Calculations on a freestanding 0.17 nm thick membrane with (010) surface orientation, made of NiSi (space group No. 62) (1 atomic layer, 300 K, current along [100]) with r2SCAN (remark: not checked against measurements; as cut, the layer is separate chains rather than a bonded sheet; partly reconstructed from the ideal cut) yield a ballistic conductance per width (Fermi level shifted by -0.2 eV) of 3.15 G₀/nm, a ballistic conductance per width (Fermi level shifted by -0.1 eV) of 2.48 G₀/nm, a ballistic conductance per width (Fermi level shifted by +0.1 eV) of 1.30 G₀/nm and a ballistic conductance per width (Fermi level shifted by +0.2 eV) of 1.32 G₀/nm. Calculations on a freestanding 2.2 nm thick membrane with (111) surface orientation, made of Co (space group No. 225) (11 atomic layers, 300 K, current along [10-1]) with PBEsol (remark: not checked against measurements) yield a ballistic conductance per width of 37.1 G₀/nm, a ballistic conductance per cross-sectional area of 1.31 ×10¹⁵ S/m², a ratio to the bulk's ballistic conductance per area of 0.787, a ratio to the bulk's conductivity (at the same constant relaxation time) of 0.778 and a share of the ballistic conductance in the majority spin channel of 40 %. Calculations on a freestanding 0.73 nm thick membrane with (010) surface orientation, made of SiTi (space group No. 62) (4 atomic layers, 300 K, current along [100]) with RPBE on rescaled r2SCAN geometries (remark: not checked against measurements; very sensitive to the Fermi level) yield a ballistic conductance per width of 2.24 G₀/nm, a ballistic conductance per cross-sectional area of 0.237 ×10¹⁵ S/m², a ratio to the bulk's ballistic conductance per area of 0.974 and a ratio to the bulk's conductivity (at the same constant relaxation time) of 0.572. With PBEsol + non-self-consistent spin-orbit coupling on rescaled r2SCAN geometries, we obtain for a free-standing 3.11 nm thick (111) film of Ir (space group Fm-3m) (14 atomic layers, with 7.8 H atoms/nm² adsorbed in an ordered layer on the top face, 300 K, current along [1-21]) (remark: not checked against measurements) a ballistic conductance per width of 57.6 G₀/nm, a ballistic conductance per cross-sectional area of 1.44 ×10¹⁵ S/m², a ratio to the bulk's ballistic conductance per area of 0.750, a ratio to the bulk's conductivity (at the same constant relaxation time) of 0.593 and a ratio to the clean film's ballistic conductance (along the same crystal direction) of 0.880.